Simulation summary

## amorphous ternary oxide containing indium and gallium in a mole ratio of 2 to 1, In atom (bonded to 6 O; 2.83 Å from the defect) at an O vacancy holding two H (charge +2; as one H on metal and a hydroxyl; the missing O was bonded to 1 In and 2 Ga; nearest metals Ga at 1.8 Å, Ga at 2.0 Å, In at 2.6 Å, In at 3.3 Å and In at 3.3 Å)
DFT (r2SCAN) results
remark: such values missed their lab check, which had only other elements; a learned potential made the glass; includes a lasting rearrangement of the glass
QCC C_Q for In-115: -188 MHz
quadrupolar asymmetry parameter ηQ: 0.59

## amorphous In-Zn oxide (In:Zn = 5:1), In atom (bonded to 6 O at 2.07 to 2.63 Å), defect-free, quenched sample 5
HSE06 on r2SCAN geometries results
remark: such values missed their lab check, which had only other elements; a learned potential made the glass
QCC C_Q for In-115: -212 MHz

## amorphous In-Zn oxide (In:Zn = 2:1), In atom (bonded to 6 O at 2.14 to 2.28 Å) (the higher in coupling of 2 such), defect-free, quenched sample 6
HSE06 on r2SCAN geometries results
remark: such values missed their lab check, which had only other elements; a learned potential made the glass
QCC C_Q for In-115: 199 MHz

## amorphous ternary oxide containing indium and gallium in a mole ratio of 3 to 1, In atom (bonded to 5 O at 2.11 to 2.38 Å), melt-quench model no. 7, without defects
HSE06 on r2SCAN geometries results
remark: such values missed their lab check, which had only other elements; a learned potential made the glass; the sign means little, as η is near 1
QCC C_Q for In-115: 171 MHz

## amorphous In2O3, In atom (bonded to 5 O; to 6 O without the defect; 2.46 Å from the defect) at an O vacancy holding one H (charge +1; as H on metal; the missing O was bonded to 4 In; nearest metals In at 2.3 Å, In at 2.4 Å, In at 2.5 Å, In at 2.5 Å and In at 3.0 Å)
HSE06 on r2SCAN geometries results
remark: such values missed their lab check, which had only other elements; a learned potential made the glass; the sign means little, as η is near 1
QCC C_Q for In-115: -288 MHz

## amorphous ternary oxide containing indium and gallium in a mole ratio of 1 to 2, In atom (bonded to 4 O; to 5 O without the defect; 2.69 Å from the defect) at an O vacancy (charge 0; the missing O was bonded to 2 In and 1 Ga; nearest metals In at 1.6 Å, Ga at 1.8 Å, In at 2.7 Å, Ga at 3.0 Å and Ga at 3.3 Å)
LAK on r2SCAN geometries results
remark: such values missed their lab check, which had only other elements; a learned potential made the glass
QCC C_Q for In-115: 279 MHz

## a-InGaZnO (In:Ga:Zn = 3:1:1), In atom (bonded to 5 O; 3.52 Å from the defect) at interstitial H (charge -1; as a hydroxyl; nearest metals Ga at 2.5 Å, In at 2.6 Å, In at 2.6 Å, Ga at 2.6 Å and In at 3.1 Å)
HSE06 on r2SCAN geometries results
remark: such values missed their lab check, which had only other elements; a learned potential made the glass; metals trap two of the electrons, and in HSE06 such forms are almost never as stable as charge +1
QCC C_Q for In-115: 249 MHz